Calculated properties

| formula | space group | case | experiment | functional | remark | result |
|---|---|---|---|---|---|---|
| Ca2ThTe4 | Cmmm, no. 65 | - | - | PBEsol | doubtful | conduction-band effective mass 0.46 m_e |
| TiVMoRu | F-43m, no. 216 | on the lattice of TiVMoCo | - | PBEsol | - | DOS near EF (about ±0.2 eV) 0.689 states/eV per atom; Fermi velocity averaged over the Fermi surface 4.463 10⁵ m/s; intraband plasma frequency ωp (isotropic average) 6.293 eV; ⟨ρλ⟩ (orientational average) 7.188 10⁻¹⁶ Ω m² |
| Hg2Pd3 | C2/m | on the lattice of Hg2Ag3 | - | PBEsol | - | mean nearest-neighbour distance 2.851 angstrom; avg. NN distance at the Pd site (12 neighbors) 2.955 angstrom |
| LuScCu2O2S2 | P4mm, no. 99 | - | - | HSE06 | - | V/N 14.3 A^3/atom |
| Na3InI2Cl4 | P-1, no. 2 | +1% biaxial strain in the (001) plane | - | HSE06 | - | longest Cl–X distance (X = first-shell neighbor) 3.077 angstrom; out-of-plane strain normal to (001) -0.792 % |
| Hf2CuSn | P4/mmm, no. 123 | - | - | HSE12s | - | V/N 19.5 A^3/atom |
| Ti6PdSb | Pm-3, no. 200 | - | - | PBEsol | - | V/N 16.3 A^3/atom |
| wolframite-type magnesium tungstate | P2/c, no. 13 | - | static permittivity = 18 (298 K, eps22 component, 5-500 kHz) | r2SCAN+D3(BJ) | - | static εr 13.1 |